Computed values

| compound | symmetry | case | functional | remark | bulk modulus K [GPa] |
|---|---|---|---|---|---|
| monoclinic Pb2SnZnTe4 | No. 6 | - | PET-OMat-S (machine-learned potential) | - | 14 |
| hexagonal ZrNiGa | No. 194 | - | DFT-PBEsol | - | 141 |
| tetragonal TiFeGa | No. 107 | - | DFT-r2SCAN | doubtful | 125 |
| orthorhombic Ta3AgAu | No. 42 | ordered Fmm2 structure | PET-OMAD-S (machine-learned potential) | - | 182 |